Simulation summary

Li2MgUTe4 [P2/m] by HSE06 hybrid DFT -> theoretical direct band gap 1.64 eV
elpasolite Cs2AgSbCl6 by GW (G0W0 from r2SCAN) -> theoretical direct band gap 3.87 eV, QP weight at the VBM 0.77, quasi-particle pole strength at the conduction band bottom 0.79, theoretical Eg^SOC 2.66 eV, theoretical direct band gap with SOC 3.80 eV
TlCuInF6 [Imma] by HSE06 hybrid DFT -> theoretical direct band gap 4.20 eV, theoretical Eg^SOC 4.18 eV
KN3O4 [P21/c] by HSE06 hybrid DFT -> theoretical direct band gap 4.53 eV, theoretical Eg^SOC 4.51 eV
C10H10CdCl2N2 [P2_1/c] by HSE06 hybrid DFT -> theoretical direct band gap 4.94 eV, theoretical Eg^SOC 4.65 eV
Ag2HgO2 [P4_32_12] by HSE06 hybrid DFT -> theoretical direct band gap 1.39 eV, theoretical Eg^SOC 1.38 eV, theoretical direct band gap with SOC 1.38 eV
Na2ZnH4 [Pnma] by HSE06 hybrid DFT -> theoretical direct band gap 4.70 eV, theoretical Eg^SOC 4.65 eV
AgMnScCl6 [P-31c] by HSE06 hybrid DFT -> theoretical direct band gap 4.11 eV